Task: estimate the r2SCAN+rVV10 with HSE06 band edges result for Fm-3m lithium iodide (100) on top of P4/nmm BaZrN$_2$(001).
Answer: valence band offset (LiI relative to BaZrN$_2$) 0.204 eV and conduction band offset (LiI relative to BaZrN$_2$) 3.18 eV

Task: estimate the r2SCAN+rVV10 with HSE06 band edges result for C2/m ZnV2O6(10-1) on I41/amd ScVO4(101).
Answer: valence band offset (ZnV$_2$O$_6$ relative to ScVO$_4$) -0.130 eV and conduction band offset (ZnV$_2$O$_6$ relative to ScVO$_4$) -0.685 eV

Q: What does r2SCAN+rVV10 with HSE06 band edges give for Fm-3m rubidium fluoride (100) on top of Fd-3m germanium(100)?
A: The valence band offset (RbF relative to Ge) is -5.82 eV and the conduction band offset (RbF relative to Ge) is 1.25 eV.

Task: estimate the r2SCAN+rVV10 with HSE06 band edges result for P6$_3$/mmc molybdenum disulfide (0001) on top of P6$_3$/mmc InGaO$_3$(0001).
Answer: valence band offset (MoS$_2$ relative to InGaO$_3$) 1.81 eV and conduction band offset (MoS$_2$ relative to InGaO$_3$) -0.0408 eV

Q: What does r2SCAN+rVV10 with HSE06 band edges give for Cmc2$_1$ bismuth metasilicate (100) on top of Cmc2$_1$ Bi$_2$GeO$_5$(100), coincidence cell 3?
A: The valence band offset (Bi$_2$SiO$_5$ relative to Bi$_2$GeO$_5$) is 0.152 eV and the conduction band offset (Bi$_2$SiO$_5$ relative to Bi$_2$GeO$_5$) is 0.357 eV.

Task: estimate the r2SCAN+rVV10 with HSE06 band edges result for Pnma Sr$_3$GeO(010) on top of I23 bismuth silicon oxide (100).
Answer: valence band offset (Sr$_3$GeO relative to Bi$_{12}$SiO$_{20}$) 2.67 eV and conduction band offset (Sr$_3$GeO relative to Bi$_{12}$SiO$_{20}$) -0.0458 eV

Q: What does r2SCAN+rVV10 with HSE06 band edges give for P4$_2$/mnm germanium dioxide (100) on top of F-43m silicon carbide (100), coincidence cell 2?
A: The valence band offset (GeO$_2$ relative to SiC) is -2.60 eV and the conduction band offset (GeO$_2$ relative to SiC) is -1.08 eV.

Task: estimate the r2SCAN+rVV10 with HSE06 band edges result for P6$_3$mc magnesium telluride (10-10) on top of R-3m thorium(IV) nitride (0001).
Answer: valence band offset (MgTe relative to Th$_3$N$_4$) -0.447 eV and conduction band offset (MgTe relative to Th$_3$N$_4$) 0.431 eV